First-principles data

MoOS (110) surface (space group F-43m, #216), 9.8 Å film by DFT-PBE -> work function 4.51 eV